Crystal & Space group & Case & Method & Remark & Result \\
\hline
Zn4Se3S & P-43m & Se on Zn's site & r²SCAN with HSE06 band edges & further charges may be stable & unpaired electron number in the q = +2 state 0.00; unpaired electron number in the q = +1 state 1; unpaired electron number in the q = 0 state 0.00; unpaired electron number in the q = -2 state 0.00 \\
Hg$_{3}$MgS$_{4}$ & P$\bar{4}$3m & Mn-for-Mg substitution (Mn$_{Mg}$) & r²SCAN+rVV10 with HSE06 band edges & Its formation energy is below zero at every Fermi level, so either the crystal takes up this defect in bulk, or a competing phase that would limit it isn't listed & unpaired electron number in the q = +2 state 3; unpaired electron number in the q = +1 state 4; unpaired electron number in the q = 0 state 5 \\
gallium arsenide & - & Ta-for-Ga substitution (Ta$_{Ga}$) & r²SCAN with HSE06 band edges & - & unpaired electron number in the q = +2 state 0.00; unpaired electron number in the q = +1 state 1; unpaired electron number in the q = 0 state 2 \\
InSiO3 & P-31m & In vacancy & r²SCAN with HSE06 band edges & - & unpaired electron number in the q = +2 state 1; unpaired electron number in the q = +1 state 0.00; unpaired electron number in the q = 0 state 1; unpaired electron number in the q = -1 state 0.00; unpaired electron number in the q = -2 state 1; unpaired electron number in the q = -3 state 0.00 \\
CuNiSbS$_{3}$ & P2$_{1}$2$_{1}$2$_{1}$ & substitutional Eu on the Sb site & r²SCAN with HSE06 band edges & - & unpaired electron number in the q = 0 state 6; unpaired electron number in the q = -1 state 7 \\
GaCuLa$_{2}$Se$_{5}$ & Cmc2$_{1}$ & Ga on the La site (Ga$_{La}$), site at 0 0.12 0, multiplicity 4, Wyckoff letter a & r²SCAN+rVV10 with HSE06 band edges & further charges may be stable & unpaired electron number in the q = 0 state 0.00; unpaired electron number in the q = -1 state 1; unpaired electron number in the q = -2 state 0.00 \\
AgMg2GaTe4 & I-42m & Al on Mg's site & r²SCAN+rVV10 with HSE06 band edges & - & unpaired electron number in the q = +1 state 0.00; unpaired electron number in the q = 0 state 1; unpaired electron number in the q = -1 state 0.00 \\
w-BN & P63mc & P on N's site & r²SCAN with HSE06 band edges & - & unpaired electron number in the q = +1 state 1; unpaired electron number in the q = 0 state 0.00 \\
ZnMgTe$_{2}$ & I$\bar{4}$2d & Te interstitial (Te$_{i}$) & r²SCAN+rVV10 with HSE06 band edges & further charges may be stable & unpaired electron number in the q = +2 state 0.00; unpaired electron number in the q = 0 state 0.00; unpaired electron number in the q = -1 state 1; unpaired electron number in the q = -2 state 0.00 \\
Pd$_{2}$La$_{2}$O$_{5}$ & P4$_{2}$/m & La on the Pd site (La$_{Pd}$) & r²SCAN with HSE06 band edges & further charges may be stable & unpaired electron number in the q = +1 state 0.00; unpaired electron number in the q = 0 state 1 \\
Cs2Ac2ZrSe6 & C2/m & Se vacancy, site 8j at 0.21 0.15 0.69 & r²SCAN+rVV10 with HSE06 band edges & further charges may be stable & unpaired electron number in the q = +2 state 0.00; unpaired electron number in the q = +1 state 1 \\
Ca$_{3}$SrTe$_{4}$ & Cmmm & La-for-Sr substitution (La$_{Sr}$) & r²SCAN+rVV10 with HSE06 band edges & - & unpaired electron number in the q = +1 state 0.00; unpaired electron number in the q = 0 state 1 \\
SnPt$_{2}$S$_{6}$ & C2/m & S vacancy (V$_{S}$), Wyckoff 4i, at 0.33 0 0.9 in direct coordinates & r²SCAN+rVV10 with HSE06 band edges & further charges may be stable & unpaired electron number in the q = +2 state 0.00; unpaired electron number in the q = +1 state 1; unpaired electron number in the q = 0 state 0.00; unpaired electron number in the q = -1 state 1 \\
sulvanite-type copper vanadium selenide & - & Se interstitial (Se$_{i}$) & r²SCAN with HSE06 band edges & - & unpaired electron number in the q = +2 state 0.00; unpaired electron number in the q = 0 state 0.00; unpaired electron number in the q = -1 state 1 \\
ZnCaO$_{2}$ & Pna2$_{1}$ & O vacancy (V$_{O}$), site at 0.1 0.14 0.45, multiplicity 4, Wyckoff letter a & r²SCAN with HSE06 band edges & further charges may be stable & unpaired electron number in the q = +2 state 0.00; unpaired electron number in the q = +1 state 1; unpaired electron number in the q = 0 state 0.00 \\
GeSiS$_{3}$ & P2$_{1}$/c & S on the Si site (S$_{Si}$) & r²SCAN+rVV10 with HSE06 band edges & - & unpaired electron number in the q = +2 state 0.00; unpaired electron number in the q = +1 state 1; unpaired electron number in the q = 0 state 0.00; unpaired electron number in the q = -1 state 1; unpaired electron number in the q = -2 state 0.00; unpaired electron number in the q = -3 state 1 \\
ZrSi$_{2}$O$_{6}$ & C2/c & O interstitial (O$_{i}$) & r²SCAN with HSE06 band edges & - & unpaired electron number in the q = +1 state 1; unpaired electron number in the q = 0 state 0.00; unpaired electron number in the q = -1 state 1; unpaired electron number in the q = -2 state 0.00 \\
MgBa$_{2}$C$_{6}$O$_{6}$N$_{6}$ & R$\bar{3}$ & N on the O site (N$_{O}$) & r²SCAN with HSE06 band edges & - & unpaired electron number in the q = +2 state 1; unpaired electron number in the q = +1 state 0.00; unpaired electron number in the q = 0 state 1; unpaired electron number in the q = -1 state 0.00 \\
BaSb$_{2}$Se$_{4}$ & P2$_{1}$/c & Sb on the Ba site (Sb$_{Ba}$), Wyckoff position 4e at (0.34, 0.7, 0.9) & r²SCAN+rVV10 with HSE06 band edges & further charges may be stable & unpaired electron number in the q = +1 state 0.00; unpaired electron number in the q = 0 state 1 \\
2H-tungsten diselenide & P6$_{3}$/mmc & Fe-for-W substitution (Fe$_{W}$) & r²SCAN+rVV10 with HSE06 band edges & - & unpaired electron number in the q = +1 state 1; unpaired electron number in the q = -1 state 3; unpaired electron number in the q = -2 state 4; unpaired electron number in the q = -3 state 5 \\
ZnMgSe$_{2}$ & Cm & Mg interstitial (Mg$_{i}$) & r²SCAN+rVV10 with HSE06 band edges & further charges may be stable & unpaired electron number in the q = +2 state 0.00; unpaired electron number in the q = +1 state 1 \\
aluminum selenide & Cc & F-for-Se substitution (F$_{Se}$), site at 0.2 0.09 0.63, multiplicity 4, Wyckoff letter a & r²SCAN with HSE06 band edges & - & unpaired electron number in the q = +1 state 0.00; unpaired electron number in the q = 0 state 1; unpaired electron number in the q = -1 state 0.00 \\
Na3Tm2InSe6 & C2/m & Mn on In's site & r²SCAN+rVV10 with HSE06 band edges & - & unpaired electron number in the q = +1 state 3; unpaired electron number in the q = 0 state 4; unpaired electron number in the q = -1 state 5 \\
β-Li3TaO4 & C2/c & Li on Ta's site & r²SCAN with HSE06 band edges & - & unpaired electron number in the q = -3 state 1; unpaired electron number in the q = -4 state 0.00 \\